Computed values

1. molybdenum trifluoride(011̄2) (space group R3̄c): r2SCAN IP 5.92 eV
2. delafossite cuprous ferrite(011̄2) (space group R3̄m): r²SCAN+U IP 5.40 eV